[r2SCAN] WSi2 (C11b) (211) twin boundary with Mo on Si sites, one segregated atom for every 0.85 nm² of boundary (remark: not checked against measurements): E_seg,min (from a substitutional site in bulk WSi2, negative if bound) = -3.26 eV
[r2SCAN] Ru occupying W sites at the coincidence-lattice interface of tetragonal WSi2(110) against Ti-terminated TiN(111), one solute atom per 0.71 nm², with TiN strained 1.2% and 0.4% to fit a 4:9 surface-cell match at 0.2° rotation (remark: not checked against measurements; an idealized interface, with no sites tried inside the TiN): E_seg,min (from a substitutional site in bulk WSi2, negative if bound) = -1.24 eV
[r2SCAN] Sb in place of Si at the WSi2(110) (tetragonal) / TaN(0001) (WC-type, Ta-terminated) coincidence interface, one solute atom per 0.71 nm², with TaN strained 3.1% and 2.3% to fit a 4:9 surface-cell match at 0.2° rotation (remark: not checked against measurements; an idealized interface, with no sites tried inside the TaN): E_seg,min (from a substitutional site in bulk WSi2, negative if bound) = -0.54 eV